Simulation summary

| Compound | Space group | Method | Result |
|---|---|---|---|
| Fe5Co3 | Cmmm | r2SCAN | interband part of Im ε(ω) at a photon energy of 3 eV 18; interband part of Im ε(ω) at a photon energy of 5 eV 5.4 |
| trigonal Br6 Na2 U1 | P-3m1 | r2SCAN+U shifted to the HSE06 gap | refractive index n (λ → ∞) 1.79; ε_∞ 3.20; refractive index at 589 nm 1.84; Δn(λ → ∞) 0.015; optical birefringence at 589 nm 0.017; constringence 23 |
| Y2Ni4RhAs3 | P-4m2 | r2SCAN | E_form -0.76 eV/atom |
| orthorhombic Ba1 Ca2 O5 Pt1 | Immm | r2SCAN | hole effective mass along the a axis 0.64 m0; hole effective mass along the b axis 2.0 m0 |